Simulation summary

formula  space group  system  measured  theory  result
NiAuCuAl  F$\bar{4}$3m  -  -  PBE  enthalpy of formation -0.23 eV per atom
hexagonal Na$_{3}$Sb  -  (0001) in-plane biaxial strain of +1.6%, no out-of-plane cell relaxation  unstrained Na3Sb (α, P63/mmc): band gap 1.1 eV  HSE06@PBE  calculated energy band gap 0.96 eV